Computed values

We ran DFT (PBEsol) on Cu<sub>5</sub>Rh (space group Cmmm, #65) and found that its density of states N(E) averaged over approximately E<sub>F</sub> ± 0.2 eV is 0.506 states/eV per atom, its G<sub>Hill</sub> is 56.71 GPa, its VRH-averaged elastic modulus E is 154.4 GPa, its ν (Hill average) is 0.361, its longitudinal acoustic velocity (polycrystalline average) is 5.135 km s⁻¹ and its aggregate shear-wave velocity V<sub>S</sub> is 2.394 km s⁻¹. When Ni<sub>3</sub>VTi<sub>2</sub> (space group R-3m, #166) is calculated with LDA (VWN), the density of states N(E) averaged over approximately E<sub>F</sub> ± 0.2 eV is 1.380 states/eV per atom. We ran vdW-DF2 on Ni<sub>2</sub>CuIO<sub>6</sub> (space group R3, #146) and found that its density of states N(E) averaged over approximately E<sub>F</sub> ± 0.2 eV is 0.508 states/eV per atom and its spin polarization around the Fermi energy is -66.06 %. When Sn<sub>3</sub>Rh<sub>7</sub> (space group C2/m, #12) (under 9 GPa pressure) is calculated with r2SCAN meta-GGA, the density of states N(E) averaged over approximately E<sub>F</sub> ± 0.2 eV is 0.549 states/eV per atom. When Ni2AgIn2 (space group P3m1) is calculated with DFT-LDA, the density of states N(E) averaged over approximately E<sub>F</sub> ± 0.2 eV is 0.563 states/eV per atom. When BiIn<sub>2</sub>Ag<sub>6</sub>Sb (space group P-6m2, #187) is calculated with vdW-DF, the density of states N(E) averaged over approximately E<sub>F</sub> ± 0.2 eV is 0.385 states/eV per atom. We ran optB88-vdW on InRu<sub>2</sub>Y<sub>3</sub> (space group P4/mmm, #123) ([100] axis strained uniaxially by +2%) and found that its density of states N(E) averaged over approximately E<sub>F</sub> ± 0.2 eV is 0.545 states/eV per atom. When B2 W<sub>0.5</sub>Mo<sub>0.5</sub> is calculated with DFT (PBEsol), the density of states N(E) averaged over approximately E<sub>F</sub> ± 0.2 eV is 0.519 states/eV per atom and the average Fermi velocity is 6.413 10⁵ m/s.